First-principles data

- BiIn$_{2}$LaTe$_{4}$ (#10), under biaxial strain of +3.6% in the (001) plane, other dimensions fixed: BEEF-vdW energy relative to the unstrained cell 17.49 meV/atom, mean in-plane stress, positive in tension 1.928 GPa
- cubic ZrC, (110) plane strained biaxially by +3%: PET-OMAD-S (machine-learned potential) energy relative to the unstrained cell 32.56 meV/atom, mean in-plane stress, positive in tension 12.88 GPa
- Cd$_{2}$Ir$_{3}$Zr$_{2}$ (#166), under uniaxial strain of +1.2% in the [1$\bar{1}$00] direction: PET-OMat-S (machine-learned potential) energy relative to the unstrained cell 1.127 meV/atom, uniaxial stress, positive in tension 1.534 GPa
- zinc-blende CdS (#216), (110) plane strained biaxially by +0.5%: r2SCAN energy relative to the unstrained cell 0.258 meV/atom, mean in-plane stress, positive in tension 0.448 GPa
- HgAg$_{2}$SiSe$_{3}$Te (#8), (001) plane strained biaxially by +1.5%: PET-OMat-S (machine-learned potential) energy relative to the unstrained cell 1.676 meV/atom, mean in-plane stress, positive in tension 0.610 GPa
- FrLiHgS2 (I-4m2), +1.5% shear strain between [110] and [001]: PBEsol energy relative to the unstrained cell 0.269 meV/atom, shear stress 0.227 GPa
- HfFe$_{4}$Si$_{3}$ (#123), under biaxial strain of -3% in the (001) plane, other dimensions fixed: SCAN energy relative to the unstrained cell 43.04 meV/atom, mean in-plane stress, positive in tension -21.44 GPa
- ordered Ge$_{0.3}$Si$_{0.7}$ (#160), (0001) plane strained biaxially by -0.75%: MACE-MPA-0 (machine-learned potential) energy relative to the unstrained cell 1.399 meV/atom, mean in-plane stress, positive in tension -1.425 GPa
- AlZnAsS (#160), under biaxial strain of +3% in the (10$\bar{1}$0) plane, other dimensions fixed: PBEsol energy relative to the unstrained cell 19.34 meV/atom, mean in-plane stress, positive in tension 4.602 GPa
- B$_{2}$PAs (#122), (100) plane strained biaxially by +1.6%: PBEsol energy relative to the unstrained cell 6.707 meV/atom, mean in-plane stress, positive in tension 5.287 GPa
- pyrite-type SiN$_{2}$, uniaxial [111] strain of +2%, laterally clamped: GFN1-xTB (tight binding) energy relative to the unstrained cell 6.097 meV/atom, uniaxial stress, positive in tension 12.50 GPa
- Sr$_{2}$H$_{4}$SeS$_{3}$ (#8), under uniaxial strain of -2% in the [001] direction: PET-OMat-S+D3(BJ) (machine-learned potential) energy relative to the unstrained cell 0.444 meV/atom, uniaxial stress, positive in tension -0.316 GPa
- hexagonal BaBr$_{2}$, under uniaxial strain of +3% in the [1$\bar{1}$00] direction: r2SCAN energy relative to the unstrained cell 2.881 meV/atom, uniaxial stress, positive in tension 0.897 GPa
- SrCaGe2Se4 (P2/m), +2.4% biaxial strain in the (001) plane, other dimensions held: PBEsol energy relative to the unstrained cell 10.32 meV/atom, mean in-plane stress, positive in tension 2.647 GPa
- GaAlAsSb (Pmm2), -1% biaxial strain in the (001) plane: r2SCAN energy relative to the unstrained cell 1.656 meV/atom, mean in-plane stress, positive in tension -1.061 GPa
- Pd$_{4}$Ru$_{2}$Sc$_{3}$Zr$_{3}$ (#139), (110) plane strained biaxially by +1.6%: rVV10 (remark: doubtful) energy relative to the unstrained cell 6.319 meV/atom
- Cr$_{4}$MnCaSe$_{8}$ (#216), under uniaxial strain of +1% in the [111] direction: PET-OMat-S (machine-learned potential) energy relative to the unstrained cell 0.434 meV/atom, uniaxial stress, positive in tension 0.567 GPa
- GaAl4N5 (Imm2), +1% uniaxial strain along [100]: SG4 energy relative to the unstrained cell 0.936 meV/atom, uniaxial stress, positive in tension 2.911 GPa
- Te2O3F2 (P-1), +2% biaxial strain in the (001) plane: rVV10 energy relative to the unstrained cell 2.730 meV/atom, mean in-plane stress, positive in tension 1.422 GPa
- zinc-blende GaN (#216), under biaxial strain of -3% in the (110) plane, other dimensions fixed: PBEsol energy relative to the unstrained cell 31.79 meV/atom, mean in-plane stress, positive in tension -15.65 GPa
- Sr$_{2}$CN$_{2}$F$_{2}$ (#164), under uniaxial strain of +1% in the [1$\bar{1}$00] direction: PBEsol energy relative to the unstrained cell 0.360 meV/atom, uniaxial stress, positive in tension 0.702 GPa
- Sn$_{2}$Pb$_{3}$SeTe$_{4}$ (#166), (11$\bar{2}$0) plane strained biaxially by -0.8%: r2SCAN energy relative to the unstrained cell 1.195 meV/atom, mean in-plane stress, positive in tension -0.742 GPa
- InFrO$_{2}$ (#122), under uniaxial strain of +2% in the [100] direction: r2SCAN energy relative to the unstrained cell 1.749 meV/atom, uniaxial stress, positive in tension 1.319 GPa
- Ga2AlNP2 (I-4m2), -3.6% biaxial strain in the (001) plane: PBEsol energy relative to the unstrained cell 23.96 meV/atom, mean in-plane stress, positive in tension -6.375 GPa